With HSE06 hybrid DFT, we obtain for BaCa2InO4F in I4/mcm, #140 a ρ_calc of 5.183 g/cm3, a mean distance to the closest neighbouring atom of 2.236 angstrom, a lattice parameter a of 6.728 angstrom, a lattice constant c of 11.76 angstrom and a mean distance d_avg of the 4 nearest atoms from the In site of 2.036 angstrom.